DFT results

| Crystal | Case | Theory | Result |
|---|---|---|---|
| polar orthorhombic (Pca21) ZrO2 with Ge on 6.25% of the cation sites and Sn on 6.25% of the cation sites | stress-free, one quasi-random Zr28Ge2Sn2O64 cell | r²SCAN+rVV10 | effective number of nearest neighbors of O 3.1; mean bond length of oxygen atoms 2.108 Å |
| Pbcn-phase Hf0.5Zr0.5O2 supercell with substitutional doping of 3.12 Y per 100 cations and 1.56 H per 100 anions | zero pressure, one Zr16Hf15YO63H SQS | r²SCAN+rVV10 | effective number of nearest neighbors of O 2.9; mean bond length of oxygen atoms 2.089 Å; effective number of nearest neighbors of H 2.9; mean bond length of hydrogen atoms 2.137 Å |
| Pca2₁ Hf0.5Zr0.5O2 with 3.12% Sr on cation sites, compensated by vacancies on 1.56% of O sites | polar-phase (001) in-plane lattice, ε∥ = 0%, this phase in its lowest-energy epitaxial orientation, single quasirandom Zr16Hf15SrO63 supercell | r²SCAN+rVV10 | effective number of nearest neighbors of O 3.4; mean bond length of oxygen atoms 2.137 Å |
| Eu-doped antipolar orthorhombic Pbca Hf0.5Zr0.5O2 with 6.25% Eu on the cation sites and 1.56% charge-compensating O vacancies on the O sites | zero pressure, one Hf15Zr15Eu2O63 SQS | r²SCAN+rVV10 | effective number of nearest neighbors of O 3.4; mean bond length of oxygen atoms 2.143 Å |
| layered hexagonal (held flat) Al0.75Sc0.25N with C on 2.08% of the anion sites and O on 2.08% of the anion sites | zero pressure, one Al36Sc12CN46O SQS | r²SCAN+rVV10 | effective number of nearest neighbors of O 3.4; mean bond length of oxygen atoms 1.968 Å; effective number of nearest neighbors of C 4.9; mean bond length of carbon atoms 2.032 Å |
| non-polar Pbcn phase of HfO2 with 3.12% of the cations replaced by Ba and 6.25% by Ta | zero pressure, one Hf29Ta2BaO64 SQS | r²SCAN+rVV10 | effective number of nearest neighbors of O 2.8; mean bond length of oxygen atoms 2.077 Å |
| polar o-HfO2 co-doped on the cation sublattice with Sc (3.12%) and V (3.12%) | zero pressure, one Hf30ScVO64 SQS | r²SCAN+rVV10 | effective number of nearest neighbors of O 3.3; mean bond length of oxygen atoms 2.113 Å |
| Pca2₁ Hf0.5Zr0.5O2 with 3.12% Ba on cation sites, compensated by vacancies on 1.56% of O sites | polar-phase (111) in-plane lattice, ε∥ = +3%, this phase in its lowest-energy epitaxial orientation, single quasirandom Zr16Hf15BaO63 supercell | r²SCAN+rVV10 | effective number of nearest neighbors of O 3.2; mean bond length of oxygen atoms 2.145 Å |